Task: estimate the r²SCAN on HSE06 geometries result for the N–Zn complex (N_O–Zn_Sn) in cassiterite (SnO₂) (charge +2, spin 1/2, about C1 symmetry, nucleus: Sn with 6 O at 2.03 to 2.30 Å, 3.34 Å from the atom with the most spin) (remark: the isotropic part lacks core polarization).
Answer: a_iso(¹¹⁹Sn) -71.0 MHz and A_dip(¹¹⁹Sn) (A∥ = A_iso + 2A_dip) -2.79 MHz